Calculated properties

ordered BaSe$_{0.8}$S$_{0.2}$(001) surface (Immm, no. 71), terminated by a half layer of BaSe, with BaSe, BaSe and BaS beneath, from the bulk band edges; HSE06; E$_{vac}$ − E$_{CBM}$: 2.1 eV
Sr$_2$CaTeO$_6$(001) surface (P2$_1$/c, no. 14), terminated by 2 O, with CaTe beneath, from the bulk band edges; r²SCAN; E$_{vac}$ − E$_{CBM}$: 1.6 eV
SrCuTeF(100) surface (P4/nmm, no. 129), SrCuTeF-terminated, with SrCuTeF beneath, from the bulk band edges; r²SCAN; E$_{vac}$ − E$_{CBM}$: 1.6 eV
Ba$_4$In$_2$Te$_2$S$_5$(101) surface (P4/mbm, no. 127), terminated by a half layer of S, with S and BaInS beneath, from the bulk band edges; r2SCAN+rVV10; E$_{vac}$ − E$_{CBM}$: 2.9 eV
Na3GaB4O9 (P21/m), (100) surface, ending in Na over 2 O, from the bulk band edges; HSE06; E$_{vac}$ − E$_{CBM}$: 0.1 eV
Sr$_3$Ni$_2$O$_6$(11-20) surface (R-3c, no. 167), terminated by 2 Sr, with 2 O beneath, from the bulk band edges; r2SCAN+U; E$_{vac}$ − E$_{CBM}$: 1.7 eV
cubic barium zirconate(100) surface, BaO-terminated, with ZrO$_2$ beneath, from the bulk band edges; HSE06; E$_{vac}$ − E$_{CBM}$: -0.1 eV
Zn$_2$MnTe$_3$(010) surface (Cc, no. 9), ZnMnTe$_2$-terminated, with Zn$_2$Te$_2$ beneath, from the bulk band edges; HSE06; E$_{vac}$ − E$_{CBM}$: 3.1 eV